compound  space group  functional  result
B2InO6Sc  R-3  r2SCAN meta-GGA  crystallographic density D_x 4.49 g/cc; energy above the convex hull of competing phases -3 meV atom⁻¹; cohesive energy (E_coh) 6.37 eV atom⁻¹
B2ErNi2  C2/c  r2SCAN meta-GGA  crystallographic density D_x 8.66 g/cc; energy above the convex hull of competing phases -17 meV atom⁻¹; density of states at the Fermi energy 0.45 per eV per atom